DFT results

We ran phonons alone in PBEsol, at 300 K on ZnSrGe (space group P6_3/mmc) and found that its electron mean free path λ (300 K) is 10.3 nm.
We ran phonons alone in PBEsol, at 300 K on InPd5Si (space group P4/mmm) and found that its electron mean free path λ (300 K) is 18.8 nm.
When PdTcHf2 (space group Fm-3m) is calculated with phonons alone in PBEsol, at 300 K, the electron mean free path λ (300 K) is 7.2 nm.
When IrTcHf2 (space group Fm-3m) is calculated with phonons alone in PBEsol, at 300 K, the electron mean free path λ (300 K) is 46.1 nm.
We ran phonons alone in r2SCAN, at 300 K on half-Heusler RuZrSb and found that its electron mean free path λ (300 K) is 1.7 nm.
When CdZr2C (space group P6_3/mmc) is calculated with phonons alone in r2SCAN, at 300 K, the electron mean free path λ (300 K) is 6.4 nm.
When AlPd5P (space group P4/mmm) is calculated with phonons alone in PBEsol, at 300 K, the electron mean free path λ (300 K) is 26.7 nm.
We ran phonons alone in PBEsol, at 300 K on BaSi (space group Cmcm) and found that its electron mean free path λ (300 K) is 8.3 nm.